| Compound | Symmetry | Theory | Result |
|---|---|---|---|
| LiEuF4 | I41/a | r2SCAN meta-GGA | d_NN(Li–F) 1.90 Å; d_NN(Eu–F) 2.30 Å |
| Sc3Cu4Ge2Si2 | Immm | r2SCAN meta-GGA | interband imaginary permittivity ε″ at 0.5 eV 39; interband imaginary permittivity ε″ at 0.75 eV 21; interband imaginary permittivity ε″ at 1 eV 18; interband imaginary permittivity ε″ at 1.25 eV 16; interband imaginary permittivity ε″ at 1.5 eV 17; interband imaginary permittivity ε″ at 2 eV 21 |
| CaMn3Cl8 | R-3m | r2SCAN+U+rVV10 | incompressibility 23 GPa |
| Na2PuZrTe4 | P2/m | r2SCAN+rVV10 | 6d-projected local density of states at the Fermi level per eV per plutonium atom 0.20; 5f-projected local density of states at the Fermi level per eV per plutonium atom 1.96; 4d-projected local density of states at the Fermi level per eV per zirconium atom 1.00; 5s-projected local density of states at the Fermi level per eV per tellurium atom 0.004; 5p-projected local density of states at the Fermi level per eV per tellurium atom 0.075 |
| YZr4N4 | I4/m | r2SCAN meta-GGA | optical dielectric constant (real part, 633 nm) -8.5; imaginary relative permittivity (2nk) at 633 nm 19 |
| RbCO2N5 | Cc | r2SCAN meta-GGA | shear modulus G 7.6 GPa; Young's modulus (Y) 19.6 GPa; Poisson's coefficient ν 0.29; volumetric mass density 2.43 g/cm3; modulus of hydrostatic compression 14.8 GPa; A_U 1.5 |
| FeNi9Ga2 | P4/mmm | r2SCAN meta-GGA | iron site moment 3.19 μB; gallium site moment -0.03 μB |
| Y2AgAl8 | P4/mmm | r2SCAN meta-GGA | interband imaginary permittivity ε″ at 0.5 eV 53; interband imaginary permittivity ε″ at 0.75 eV 41; interband imaginary permittivity ε″ at 1 eV 27; interband imaginary permittivity ε″ at 1.25 eV 21; interband imaginary permittivity ε″ at 1.5 eV 25; interband imaginary permittivity ε″ at 2 eV 27 |
| Ba3Bi2PaO9 | P-3m1 | r2SCAN meta-GGA | d_NN(Pa–O) 2.15 Å; d_NN(Bi–O) 2.22 Å; d_NN(Ba–O) 3.02 Å |
| MgAl7 | Fm-3m | r2SCAN meta-GGA | reflectivity at 450 nm 89 %; reflectivity at 550 nm 89 %; reflectivity at 633 nm 85 %; reflectivity at 650 nm 83 % |
| Ta4MnPt5 | P4/mmm | r2SCAN meta-GGA | d_NN(Mn–Pt) 2.75 Å; first-neighbor distance r(Pt–Pt) 2.81 Å; first-neighbor distance r(Ta–Ta) 2.81 Å |
| ScMn5Al7 | Imm2 | r2SCAN meta-GGA | N(E_F) 0.52 per eV per atom |